Calculated properties

compound	symmetry	theory	remark	result
TlAgPbCl4	P2_1/m	r²SCAN+rVV10	-	energy above the convex hull 71 meV atom⁻¹; cohesion energy 3.09 eV per atom; calculated density 5.78 g/cm³; spin-orbit-corrected formation energy per atom -1.034 eV per atom
C30H28Cl2N4O2Pt	P-1	r²SCAN+rVV10 shifted to the HSE06 gap	-	n at 589 nm along the indicatrix axis 16° from the crystallographic c axis 1.78; refractive index at 589 nm in a direction 35° from the a axis 1.81; real part of the refractive index at 589 nm with the electric field 50° off the b axis 2.01
V4ZnAlC2	P-6m2	DFT-r2SCAN	-	volume 12 A^3/atom
RbTlMgBr6	P312	r²SCAN+rVV10	-	per-atom electron population of the occupied Rb(4p) states 6.0; occupied Rb 4p band centre relative to the VBM -8.91 eV; per-atom electron population of the occupied Tl(6s) states 1.1; occupied Tl 6s band centre relative to the VBM -5.34 eV; per-atom electron population of the occupied Tl(6p) states 1.4; per-atom electron population of the occupied Br(4p) states 5.5
HfTi3Rh2	P4mm	DFT-r2SCAN	-	σ_abs/V for a small spherical nanoparticle in water at λ = 400–700 nm 12 μm²/μm³; σ_abs/V for a small spherical nanoparticle in water at λ = 700–1350 nm 4.1 μm²/μm³
LaCo2Ga2B	P4/mmm	DFT-r2SCAN	-	Re(ε) at 633 nm 5.6; Im(ε) at 633 nm 17
Mn2Pd9Cu	P4/mmm	DFT-r2SCAN	-	elastic modulus c11 209 GPa; elastic modulus c12 143 GPa; elastic modulus c13 147 GPa; elastic modulus c33 211 GPa; elastic modulus c44 80.6 GPa; elastic modulus c66 76.9 GPa
Ca2NiSn3	Cm	DFT-r2SCAN	-	λ_dip (reflectance) 500 nm; R_min at the reflectivity dip 52 %
HfZrRh4Zn2	P4/mmm	DFT-r2SCAN	-	shear modulus 76.8 GPa; Young's modulus E 204 GPa; Poisson's ratio σ 0.33; calculated density 11.1 g/cm³; bulk modulus (K) 196 GPa; A_U 0.25
ZrRhPdGa	I-4m2	DFT-r2SCAN	-	shear modulus 48.9 GPa; Young's modulus E 134 GPa; Poisson's ratio σ 0.38; calculated density 9.69 g/cm³; bulk modulus (K) 179 GPa; A_U 4.9
Y3RuAg	C2/m	DFT-r2SCAN	metallic, and in good metals electrons carry most of the heat	bulk modulus divided by modulus of rigidity 3.41; speed of longitudinal sound waves 3.78 km s⁻¹; speed of sound (transverse waves) 1.73 km s⁻¹; average sound velocity 1.95 km s⁻¹; characteristic Debye temperature Θ 200 K; minimum phonon thermal conductivity 0.48 W/mK
Mg3Pt2Ga4	C2/m	DFT-r2SCAN	-	shear modulus 41.1 GPa; Young's modulus E 108 GPa; Poisson's ratio σ 0.32; calculated density 8.16 g/cm³; bulk modulus (K) 98.3 GPa; A_U 1.2
Al2S3	Cc	DFT-r2SCAN	-	average Al Bader charge 2.35 e; average S Bader charge -1.56 e
Sr2Zn5Ge3	P4mm	DFT-r2SCAN	-	incompressibility 65 GPa
Ag3Cl4F	Cc	DFT-HSE06	-	calculated band-gap energy 1.0 eV
LaYCr2C3	Cm	DFT-r2SCAN	-	formation energy per atom -0.2 eV per atom